Simulation summary

gaseous CoCp(PMe3)⁻ (anion of: (cyclopentadienyl)(trimethylphosphine)cobalt) was studied in ωB97M-V//ωB97X-D3(BJ) (remark: more diffuse functions might bind the anion more; the ion is at best metastable), where its ground-state spin multiplicity (2S + 1) equals 2. Sn on the Ga site next to Li on the Ga site in wurtzite GaN (charge -1, Cs symmetry, local vibrational mode: the 7th highest of 9, in a phonon gap) was studied in r2SCAN meta-GGA (remark: its lab check passed, but had no case like this), where its harmonic frequency equals 429 1/cm and its harmonic mode frequency ω (defect Li as ⁶Li instead of ⁷Li) equals 437 1/cm. Co on the C site in 3C-SiC (charge +2, 1 unpaired electron, Co relaxed off the site, like an interstitial beside a vacancy, no free-carrier scattering, 1e20 defects/cm³) was studied in HSE06 (partly with r2SCAN force constants) + T-matrix and Boltzmann transport (remark: the same calculation in r2SCAN missed its lab check on dopants that give free carriers; the defect's scattering is probably a little low; leaves out scattering by the defect's spin or reorientation; from a small supercell, whose images affect the defect strongly; rough, as a distortion around the defect is nearly unstable), where its average inverse relaxation time for phonon-defect scattering at 2 THz (force-constant change ΔK only) equals 2.0 ns⁻¹, its average inverse relaxation time for phonon-defect scattering at 3 THz (force-constant change ΔK only) equals 26 ns⁻¹, its average inverse relaxation time for phonon-defect scattering at 4 THz (force-constant change ΔK only) equals 420 ns⁻¹, its average inverse relaxation time for phonon-defect scattering at 6 THz (force-constant change ΔK only) equals 120 ns⁻¹, its average inverse relaxation time for phonon-defect scattering at 8 THz (force-constant change ΔK only) equals 150 ns⁻¹ and its average inverse relaxation time for phonon-defect scattering at 12 THz (force-constant change ΔK only) equals 130 ns⁻¹. Within r2SCAN+rVV10, the band of the bend of OH bonded to two Hf (mixed with the Hf-O stretch of OH bonded to two Hf; the 6th highest in wavenumber of 6 such; one mode per cell) at the reacting site before the step O-H* + O-HfCl3* → (O)2HfCl2* + HCl (earlier: HfCl4 binds at O-H and loses Cl as HCl) on amorphous HfO2 with 6.7 OH per nm² (1.2 nm² cell) (remark: one small patch, and a learned potential made the glass) is found to have a contribution of the assigned motion to the band of 54 %. Mg on the Al site next to Ga on the Al site in α-Al2O3 (R-3c, no. 167) (charge +1, spin 1, about C1 symmetry, nucleus: O with 4 Al at 1.88 to 2.05 Å, 7.2 Å from the atom with the most spin) was studied in PBEsol on HSE06 geometries, where its ¹⁷O isotropic hyperfine coupling constant equals -6.39 MHz, its axial component of the ¹⁷O hyperfine tensor, (A∥ − A_iso)/2 equals -14.7 MHz and its local spin population from Voronoi analysis equals 0.184 electrons. Within r2SCAN+rVV10//rev-vdW-DF2, CH3 adsorbed on aluminum-terminated Al3Ti(110) after deposition of 17.1 at./nm² of aluminum (1.4 nm² cell) (remark: the same calculation in rev-vdW-DF2 missed its lab check on clean surfaces) is found to have an adsorption energy ΔE_ads (exothermic negative) of -1.84 eV and a change in E_ads with respect to the pristine surface (positive = less strongly bound) of -0.08 eV. The reaction Hf-O + HCl → Hf-Cl + H-O of one molecule with one Hf-O bond in vitreous Hf2Si2O5N2 (at one 2.33 Å bond picked as typical, with the attacked Hf bonded to 5 O and 3 N, and the leaving O to 1 Si and 2 Hf at angles of 92° and 100° to the bond) was studied in PBE0-D3(BJ) on r2SCAN+rVV10 geometries (remark: the same calculation in r2SCAN+rVV10 missed its lab check on reaction energies; a learned potential made the glass; other bonds change too; the search is unsure in glasses with a metal; the molecule falls apart with no barrier; includes a lasting rearrangement of the glass), where its reaction energy relative to the gas-phase molecule and the pristine glass (negative = exothermic) equals 0.11 eV. Within PBEsol ΔSCF on r2SCAN+rVV10 geometries, an O atom (bonded to H and C, and to Ta of the surface) of intact adsorbed EtOH on Ta2O5 (amorphous, 4.7 surface OH per nm²) (coverage 0.79 per nm²) (remark: its lab check passed, but had no case like this; one small patch, and a learned potential made the glass; the surface is metastable, as it has a lower form) is found to have a binding energy Eb of the oxygen 1s level with respect to the vacuum level of the surface without adsorbates (calibrated to one measured line) of 538.39 eV and an O 1s BE shift from the substrate signal of 3.05 eV. Mg atom migration along the coincidence-matched Al(111)/TiN(111) heterointerface with Ti-terminated TiN (matched at 13:12 surface cells, rotated by 16.1°, TiN strained by -1.7% and -1.7%) was studied in r2SCAN meta-GGA (remark: this method missed its lab check; an idealized interface), where its activation energy for diffusion along [-101] (including any defect formation energy) equals 1.18 eV, its activation energy for diffusion along [1-21] (including any defect formation energy) equals 1.18 eV, its activation energy in the easiest direction minus the bulk value equals -0.26 eV and its Qgb − Qv + E_seg (minimum over directions, E_seg < 0 for segregation) equals -0.41 eV. a ZrO2(001) thin-film capacitor (monoclinic P21/c phase, Ir(110) electrodes, short-circuited) (8 cation planes thick, clamped to the polar phase's lattice, twofold axis a along the polar phase's long axis, fcc Ir strained to fit the film, abrupt single-domain model) was studied in RPBE on r2SCAN+rVV10 geometries (remark: not checked against measurements), where its energy difference ΔE with respect to the equivalent polar-film capacitor equals -99 meV per formula unit and its two-interface and field contribution to the energy versus the polar capacitor equals -0.28 J/m². the bond-breaking step CH3OH* → CH2OH* + hydrogen adatom on ruthenium (0001) with a preadsorbed CH2CHCHCH2 density of 2.0 nm⁻² (1.02 nm² cell) was studied in harmonic transition-state theory on RPBE//rev-vdW-DF2 (remark: the reactant is unbound in this method, so this means little), where its log10(kf/s⁻¹) at 200 °C equals 4.2, its log10(kf/s⁻¹) at 300 °C equals 5.6 and its log10(kf/s⁻¹) at 400 °C equals 6.6. Within DFT (PBEsol), Pt at the Mo(110)/TiN(111) coincidence interface with Ti-terminated TiN (one solute atom per 0.98 nm², matched at 14:13 surface cells, rotated by 0.8°, TiN strained by 0.2% and -2.7%) (remark: not checked against measurements; an idealized interface, with no sites tried inside the TiN) is found to have a segregation energy at the most stable site, relative to a substitutional site in bulk Mo (negative = favorable segregation) of -0.97 eV. Within harmonic transition-state theory on rev-vdW-DF2, the reaction AlF2* → AlF* + F* on Rh(100) (remark: this method missed its lab check on barriers) is found to have a log10(kf/s⁻¹) at 200 °C of 3.5, a log10(kf/s⁻¹) at 300 °C of 5.1, a log10(kf/s⁻¹) at 400 °C of 6.2 and a log10 of the reverse rate constant in s⁻¹ at 300 °C, per site at unit coverages of 9.8. Within r2SCAN meta-GGA, an O atom (bonded to 1 In, 1 Ga and 2 Zn; 2.89 Å from the defect) at an O vacancy (charge 0; the missing O was bonded to 1 In, 1 Ga and 2 Zn; nearest metals Ga at 1.6 Å, Zn at 1.7 Å, In at 2.1 Å, Zn at 2.6 Å and Ga at 3.3 Å) in amorphous oxide with a metal composition of In:Ga:Zn = 1:1:4 (remark: not checked against measurements; a learned potential made the glass; with the core hole its sign may differ) is found to have an initial-state ΔBE(O 1s) vs. the O mean in the defect-free film of 0.23 eV and an O 1s binding energy shift without final-state effects, relative to the same atom in the absence of the defect of -0.07 eV. The reaction CH3* → CH2* + H* (decomposition of an adsorbed fragment; the group's H moves to a surface Ga atom that is two bonds from its site, and its C atom bonds to a surface Sb atom that is bonded to its site) at two bonded surface atoms (Ga-CH3 and Sb-H) on otherwise bare GaSb(110) (1.58 nm² cell) was studied in r2SCAN+rVV10, where its length of the newly formed H-Ga bond in the product equals 1.56 Å and its length of the newly formed C-Sb bond in the product equals 2.18 Å. Within rev-vdW-DF2, Si3H8 adsorbed on the Co/Si-terminated (100) surface of CoSi precovered with 1.3 iPr-amd per nm² (1.56 nm² cell, iPr-amd: N,N'-diisopropylacetamidinate) (remark: an adsorbate has partly split; an adsorbed state may be short-lived; it may split as it lands) is found to have a shortest adsorbate-to-substrate Si–Co bond distance of 2.27 Å, a shortest adsorbate-to-substrate H–Co bond distance of 1.51 Å, a shortest bond from adsorbate Si to surface Si of 2.41 Å, a r_max(Si–H), adsorbate-internal bonds of 1.87 Å and a longest Si-Si bond length in the adsorbate of 2.71 Å. Within r2SCAN+rVV10, Ge- and Sn-codoped o-ZrO2 (Pca2₁), Ge at 3.12% and Sn at 3.12% of the cation sublattice (stress-free, one quasi-random Zr30GeSnO64 cell, uniform polarization reversal with the polar and spacer layers swapping roles) (remark: the band's highest image may be no saddle) is found to have a V/N_cation at the transition state of 33.94 Å³ and a calculated bandgap (at the transition state) of 4.5 eV. Within RPBE + harmonic transition-state theory on rescaled r2SCAN geometries and vibrations, F_i migration in hexagonal Hf (P6_3/mmc, no. 194) (in the slowest direction, nearly isotropic) (remark: not checked against measurements) is found to have a log10 diffusivity (m²/s, T = 100 °C) of -22.9, a log10 diffusivity (m²/s, T = 400 °C) of -15.6, a log10 diffusivity (m²/s, T = 800 °C) of -12.2, an effective activation energy of diffusivity, −kB d(ln D)/d(1/T), at 400 °C of 1.21 eV and a log₁₀[D₀/(m² s⁻¹)] at 400 °C of -6.5. An O atom (bonded to 3 In and 1 Ga; 3.94 Å from the defect) at an O vacancy holding one H (charge -1; as H on metal; the missing O was bonded to 2 In and 1 Ga; nearest metals Ga at 1.6 Å, In at 1.9 Å, In at 2.4 Å, In at 3.1 Å and Ga at 3.1 Å) in In-Ga-O in the amorphous phase (In:Ga at. ratio 2:1) was studied in HSE06 on r2SCAN geometries (remark: such values missed their lab check; a learned potential made the glass; metals trap two of the electrons, and in HSE06 such forms are almost never as stable as charge +1; the sign means little, as η is near 1), where its ¹⁷O quadrupolar coupling constant C_Q equals -1.84 MHz. The reaction Zn-O + NH3 → Zn-NH2 + H-O of one molecule with one Zn-O bond in vitreous ZnSnO3 (at one 1.92 Å bond picked for a low transition state, with the attacked Zn bonded to 4 O, and the leaving O to 2 Zn and 1 Sn at angles of 123° and 125° to the bond) was studied in PBE0-D3(BJ) on r2SCAN+rVV10 geometries (remark: the same calculation in r2SCAN+rVV10 missed its lab check on reaction energies; a learned potential made the glass; other bonds change too; the search is unsure in glasses with a metal; the attacked bond doesn't fully break), where its reaction energy relative to the gas-phase molecule and the pristine glass (negative = exothermic) equals 0.78 eV. polar o-HfO2 with 6.25% of the cations replaced by Sr and 3.12% of the O sites left vacant as compensation (clamped to the polar phase's (001) plane at -2% biaxial strain, in its own lowest orientation, one quasi-random Hf30Sr2O62 cell) was studied in HSE06 on r2SCAN+rVV10 geometries (remark: not checked against measurements), where its calculated bandgap (counting any defect levels) equals 5.2 eV. The reaction O-H* + AlMe3 → O-AlMe2* + CH4 (first ligand exchange) on Si(111), with one OH on each top Si atom (1.15 nm² cell) was studied in r2SCAN+rVV10, where its change in the supercell dipole moment along the outward surface normal from the pre-reaction surface to the TS equals -0.13 e Å, its transition-state Hirshfeld charge of the reacting oxygen atom equals -0.26 e, its transition-state Hirshfeld charge of the reacting hydrogen atom equals 0.10 e, its transition-state Hirshfeld charge of the reacting aluminum atom equals 0.47 e, its transition-state Hirshfeld charge of the reacting carbon atom equals -0.23 e and its shift in the cell's dipole toward the vacuum after the step and purge of any gaseous product, referenced to the pre-step surface equals -0.26 e Å. Within DFT (PBEsol), La- and Ta-codoped o-Hf0.5Zr0.5O2 (Pca2₁), La at 6.25% and Ta at 6.25% of the cation sublattice ((001) film at -2% biaxial strain, one quasi-random Hf14Zr14La2Ta2O64 cell, uniform polarization reversal with oxygen crossing the cation planes, through Pbcm) (remark: not checked against measurements) is found to have an energy barrier for polarization reversal of 121.7 meV per formula unit, a ΔE between final and initial polarization states, E_final − E_initial, with dopants kept on their original sites of -0.2 meV per formula unit and a half the switched polarization along c of 67.7 μC/cm2. An O vacancy next to Ti on the Zr site in monoclinic ZrO2 (P2_1/c, no. 14) (charge +1, spin 1/2, on the O site with 3 Zr at a mean 2.09 Å, about C1 symmetry, nucleus: O with 1 Ti at 2.02 Å and 3 Zr at 2.15 to 2.27 Å, 2.02 Å from the atom with the most spin) was studied in DD-PBE0 on HSE06 geometries, where its ¹⁷O isotropic hyperfine coupling constant equals -0.45 MHz, its axial component of the ¹⁷O hyperfine tensor, (A∥ − A_iso)/2 equals -3.06 MHz, its CQ(¹⁷O) equals -0.77 MHz and its local spin population from Voronoi analysis equals 0.018 electrons.